| Crystal | Space group | Case | Method | Remark | Result | expt. |
|---|---|---|---|---|---|---|
| Si | Fd-3m | interstitial Ar at the extrinsic stacking fault on (111), charge 0 | PBEsol on rescaled r²SCAN geometries (VASP) | not checked against measurements | segregation energy (on the lowest site in or beside the fault, negative if bound) -1.582 eV | - |
| product complex of the gas-phase reaction Hf(CH3)2Cp2 + SiH(OSiH3)3 → HfH(CH3)2Cp + Si(OSiH3)3(cyclo[CHCHCHCHCH]) | - | singlet; second reactant: a molecular model of a hydride; surface modeled: silica | ωB97X-D3(BJ) | - | Hf-O Mayer bond order (additional bond between the two reactants) 0.29; total Hirshfeld charge on the first reactant's atoms 0.04 e | - |
| aluminum(331) surface | Fm3̄m, cubic | stepped surface with (111) terraces, unreconstructed | RPBE on rescaled PBEsol geometries | not checked against measurements | surface energy 0.9 J/m² | Al (Fm-3m): mean surface energy = 1.08 J/m² (solid at melting point) |
| low quartz (silica) | - | iron substituting for silicon (Fe_Si), N↑ − N↓ equivalent to 5 μB at q = -1 and 4 μB at q = -2 | DD-r²SCAN + one-dimensional multiphonon theory with HSE06 coupling | the repulsion is overstated; depends on where the coupling is taken; such values missed their lab check badly, and real capture can be far faster | direct multiphonon capture cross-section at 300 K (electron capture at charge -1) 1.6e-21 cm² | - |
| amorphous InGaZnO₄ with a low mass density of 5.53 g cm⁻³ | - | Zn atom (bonded to 4 O; 2.54 Å from the defect) at interstitial H (charge -1; as H on metal; nearest metals Zn at 1.6 Å, Zn at 1.7 Å, Zn at 2.5 Å, Zn at 2.9 Å and Zn at 3.1 Å) | DFT-r2SCAN | such values missed their lab check; a learned potential made the glass; usually not the lowest form at this charge; includes a lasting rearrangement of the glass; the sign means little, as η is near 1 | quadrupole coupling C_Q of ⁶⁷Zn -26.6 MHz; field-gradient asymmetry η 0.92 | - |
| Ir self-diffusion along the Σ3 (111)[1-10] symmetric tilt grain boundary in fcc Ir | - | - | RPBE | the same calculation in r2SCAN missed its lab check | formation energy of the Ir vacancy 1.30 eV; formation energy of the Ir self-interstitial 8.37 eV | - |
| a-In-Zn-O (cation ratio In:Zn = 1:5) | - | O atom (bonded to 1 In and 3 Zn at 1.96 to 2.20 Å), defect-free quenched configuration #2 | DFT-r2SCAN | such values missed their lab check; a learned potential made the glass | quadrupole coupling C_Q of ¹⁷O -1.98 MHz; field-gradient asymmetry η 0.59 | - |
| polar orthorhombic (Pca21) HfO2 with Gd on 6.25% of the cation sites and compensating vacancies on 1.56% of the O sites | - | stress-free, one quasi-random Hf30Gd2O63 cell | DFT-PBEsol | not checked against measurements | Hill bulk modulus 210 GPa; Hill shear modulus 103 GPa | - |